Computed values

At the rev-vdW-DF2 level, an adatom of H on free-standing monolayer 2H-MoS2 (remark: not checked against measurements) shows a binding energy of the free neutral atom to the sheet (positive if bound) of 0.80 eV.
At the rev-vdW-DF2 level, carbon adatom on a free-standing trigonal-prismatic (2H) MoTe2 monolayer (remark: the same atoms are lower as another defect; not checked against measurements) shows a binding energy of the free neutral atom to the sheet (positive if bound) of 3.06 eV.
According to r²SCAN+rVV10, intralayer S interstitial in free-standing monolayer 2H-WS2 (remark: the same atoms are lower as another defect; not checked against measurements) has a binding energy of the free neutral atom to the sheet (positive if bound) of -3.79 eV.
According to rev-vdW-DF2, selenium adatom on a free-standing trigonal-prismatic (2H) WSe2 monolayer (remark: not checked against measurements) has a binding energy of the free neutral atom to the sheet (positive if bound) of 1.39 eV.
According to DFT-HSE06, substrate-free 1L-InSe with one adsorbed Hf atom (remark: the same atoms are lower as another defect; not checked against measurements) has a binding energy of the free neutral atom to the sheet (positive if bound) of 4.09 eV.
According to r²SCAN+rVV10, antimony adatom on a free-standing trigonal-prismatic (2H) MoSe2 monolayer (remark: not checked against measurements) has a binding energy of the free neutral atom to the sheet (positive if bound) of 0.29 eV.